First-principles data

[r²SCAN+rVV10] anatase TiO2 with 4 P for Ti and 1 Ti vacancy in 12 formula units, lowest arrangement found, stress-free, space group P1 (remark: not checked against measurements; the anatase cell is partly reconstructed): share of O in the valence band edge = 0.97, share of Ti in the conduction band edge = 0.92, share of O in the conduction band edge = 0.08
[r²SCAN+rVV10] rutile TiO2 supercell (16 formula units) with 1 Y and 1 V substituting for Ti atoms, lowest arrangement found, stress-free, space group P1 (remark: not checked against measurements; the rutile cell can't hold a distortion that may lower it): share of O in the valence band edge = 0.97, share of V in the conduction band edge = 0.52, share of Ti in the conduction band edge = 0.35, share of O in the conduction band edge = 0.13